DFT results

| compound | space group | case | theory | remark | result | measured |
|---|---|---|---|---|---|---|
| In2O3 | Pbcn | (010) surface, 5.5 Å film | DFT (PBEsol) | - | E_vac − E_CBM 5.67 eV | In2O3 (Ia-3): electron affinity 4.5 eV |
| AuSnBi intermetallic | F4̄3m | - | r2SCAN-L | doubtful | density of states within about 0.2 eV of the Fermi energy 0.398 states/eV per atom | - |
| titanium rhodium zinc germanide TiRh₄Zn₂Ge | P4/mmm | Pb_{Ge} center, 1 out of 4 | r2SCAN+SOC | doubtful: it includes the strain energy of another functional's geometry | substitutional energy 1.79 eV | - |
| stannite CuZn2InS4 | I-42m | (100) surface, 8.1 Å film | HISS | - | E_vac − E_VBM 6.07 eV | - |